{"compound": "GaAl5As5Sb", "space_group": "Pm, no. 6", "system": "point defect Se(As) (site 5 of 5), 1 out of 20", "method": "DFT-r2SCAN", "energy of substitution [eV]": 0.69}
{"compound": "MgLa4N", "space_group": "P-1", "system": "C substituting for N, 1 in 6", "method": "DFT-HSE06", "remark": "doubtful: it includes the strain energy of another functional's geometry", "energy of substitution [eV]": 2.33}
{"compound": "TaSi2", "space_group": "P3_212, no. 153", "system": "point defect Mo(Ta), 1 out of 9", "method": "DFT (LDA)", "remark": "doubtful: it includes the strain energy of another functional's geometry", "energy of substitution [eV]": 0.14}
{"compound": "In3Ga2As2Sb3", "space_group": "R3m", "system": "Ge substituting for As (next to 4 In), 1 in 8", "method": "r2SCAN+SOC", "remark": "doubtful: it includes the strain energy of another functional's geometry", "energy of substitution [eV]": 1.08}
{"compound": "TiNbC", "space_group": "R3m, no. 160", "system": "point defect Si(C) (site 2 of 2), 1 out of 8", "method": "DFT-HSE06", "remark": "doubtful: it includes the strain energy of another functional's geometry", "energy of substitution [eV]": 3.11}
{"compound": "orthorhombic WP2", "system": "point defect Cr(W), 1 out of 12", "method": "DFT-HSE06", "remark": "doubtful: it includes the strain energy of another functional's geometry", "energy of substitution [eV]": 1.10}
{"compound": "coesite (SiO2)", "system": "point defect Bi(Si) (site 2 of 2), 1 out of 8", "method": "MACE-MPA-0 (machine-learned potential)", "energy of substitution [eV]": 6.91}
{"compound": "Sc2MoSi2", "space_group": "P4/mbm, no. 127", "system": "point defect Lu(Sc), 1 out of 12", "method": "DFT-PBEsol", "energy of substitution [eV]": 0.24}